Simulation summary

Within HISS, Os substituting for Si in alpha-quartz SiO2 (space group P3221, No. 154) (net spin 2 μB at charge +2 and 1 μB at charge +1) (remark: the spin is unsure; such values missed their lab check) is found to have an emission width at 0 K (electron capture at charge +2) of 0.59 eV.
An In atom (bonded to 6 O; to 7 O without the defect; 2.63 Å from the defect) at an O vacancy holding two H (charge +2; as one H on metal and a hydroxyl; the missing O was bonded to 4 In; nearest metals In at 2.1 Å, In at 2.2 Å, In at 2.3 Å, In at 2.6 Å and In at 3.6 Å) in a-InGaO (In:Ga = 2:1) was studied in LAK on r2SCAN geometries (remark: such values missed their lab check, which had only other elements; a learned potential made the glass), where its quadrupole coupling C_Q of ¹¹⁵In equals -240 MHz.